Formula & Space group & Case & Theory & Result \\
\hline
monoclinic Hg$_{2}$MgTe$_{3}$ & Cc & H$_{\mathrm{i}}$ center & r²SCAN+rVV10, against HSE06's band edges & deepest defect transition level, from the nearer of the VBM and CBM 0.10 eV; position of the defect's donor level below E$_{CBM}$ 0.10 eV; acceptor level position above E$_{v}$ 0.96 eV; formation energy of H_i⁺ at the VBM 0.89 eV \\
melilite CoSr$_{2}$Si$_{2}$O$_{7}$ & - & - & HSE06 & calculated energy gap 4.46 eV \\
monoclinic HfSc$_{5}$N$_{5}$ & C2/m & element: N & r²SCAN, harmonic & lowest Γ-point optical phonon frequency (r2SCAN, negative if imaginary) 172 cm-1; max. phonon frequency at q = 0 (r2SCAN, without NAC) 582 cm-1; softest cell-doubling zone-boundary phonon in r2SCAN (imaginary frequencies given as negative) 95 cm-1; r2SCAN most negative phonon frequency (0 if no imaginary modes) 0 cm-1; highest r2SCAN phonon frequency 619 cm-1; mean vibrational frequency from the r²SCAN functional 355 cm-1 \\
PmAu5 & F-43m & (110) surface & r2SCAN & surface energy per unit area 0.99 J m-2 \\